Computed values

[PBE+D3(BJ)] Hf4ZrSe10 in P-3m1: cell parameter a = 3.719 Å, cell length c = 30.35 Å, calculated density = 7.287 g/cm3, average nearest-neighbour interatomic distance = 2.670 Å
[DFT (PBEsol)] ZrSiO4 in P4/nbm: calculated band gap = 3.4 eV [experiment: ZrSiO4 (body-centred tetragonal, I41/amd): band gap = 6.5 eV (approximate)]
[LDA+U] SnTiBa2O6 in P4/mmm, uniaxial [001] strain of +2.4%: calculated min. direct gap = 2.372 eV
[PBE0@PBE] Mg6S5Se in P3m1, under biaxial strain of +1% in the (10-10) plane: calculated band gap = 4.3 eV
[MACE-MPA-0 (machine-learned potential)] Cd4CaSrSb4 in P-3m1: average volume per atom = 31 A^3/atom
[PET-OMat-S (machine-learned potential)] Mg3Cd2S4Te in R3m: minimum optical phonon frequency ω_min at the Γ point (imaginary modes negative) = 28.89 cm⁻¹
[DFT (PBE)] NiCo2Si2 in P-4c2: magnetic moment = 0.1 μB/atom
[GW (G₀W₀@PBE)] cubic CdSe in F-43m: calculated min. direct gap = 1.109 eV [experiment: band gap = 1.7 eV (zincblende, 300 K)]
[RPBE] Al4In4N5P3 in Pm, cell parameters taken from Ga4Al4N5P3: calculated band gap = 0.0 eV
[DFT (PBE)] NiCoGeSi in P2_1, uniaxial [100] strain of +2.4%: density of states N(E) averaged over approximately EF ± 0.2 eV = 0.483 states/eV per atom, strain energy Es = 3.210 meV per atom, axial stress under uniaxial loading (tensile positive) = 3.430 GPa
[DFT (PBEsol)] Ta2AlScO8 in P2: average volume per atom = 11 A^3/atom
[WC] AlInPSb in P3m1: density of states N(E) averaged over approximately EF ± 0.2 eV = 0.083 states/eV per atom
[PBE+D3(BJ)] AlInAsP in Pmm2: GH = 35.31 GPa, Young's modulus E in the Hill approximation = 90.53 GPa, polycrystalline Poisson's ratio ν (Hill average) = 0.282, calculated Vickers hardness (empirical relation) = 5.332 GPa, longitudinal wave speed cL in a polycrystal = 5.228 km/s
[GFN1-xTB (tight binding)] AlGa7N2As6 in R3m: average volume per atom = 21 A^3/atom
[DFT (LDA)] Ag2TaNbO6 in R-3: electron effective mass = 0.44 mₑ
[hybrid DFT (HSE06)] rock-salt NaCl in Fm-3m: calculated min. direct gap = 6.439 eV [experiment: band gap = 8.5 eV (rock-salt, approximate)]
[MACE-MPA-0+D3(BJ) (machine-learned potential)] ZrGeO4 in P2_1/c: bulk modulus K = 191 GPa [experiment: ZrGeO4 (I41/a): bulk modulus = 238 GPa]
[vdW-DF2] NiPb2N2 in I4/mmm, under 4 GPa: density of states N(E) averaged over approximately EF ± 0.2 eV = 0.617 states/eV per atom
[DFT (r2SCAN)] Al2CuRu in Cmme: cell parameter a = 5.069 Å, b lattice parameter = 8.139 Å, cell length c = 5.112 Å, calculated density = 6.883 g/cm3, average nearest-neighbour interatomic distance = 2.538 Å, d_min(Cu–first shell) = 2.535 Å
[DFT (PBEsol)] Ga4InSb5 in R3m, under biaxial strain of -2% in the (0001) plane: strain energy Es = 8.498 meV per atom, average in-plane stress (tensile positive) = -2.303 GPa
[DFT (PBE)] Cu2O in Pn-3m: cell parameter a = 4.309 Å, calculated density = 5.941 g/cm3, average nearest-neighbour interatomic distance = 1.866 Å, d_min(Cu–first shell) = 1.866 Å, distance from copper to the furthest atom in its first coordination sphere = 1.866 Å [experiment: a = 4.26 Å (cubic), density = 6 g/cm³ (cubic, 298 K)]
[Stillinger-Weber (force field)] 10H-ZnS, uniaxial [11-20] strain of +1.5%: strain energy Es = 0.816 meV per atom, axial stress under uniaxial loading (tensile positive) = 0.898 GPa
[DFT (PBE)] BiSb3Se2Te4, freestanding sheet: calculated band gap = 0.7 eV
[PET-MAD-S 1.6 (machine-learned potential)] Zr4Hf3N7 in Immm: bulk modulus K = 214 GPa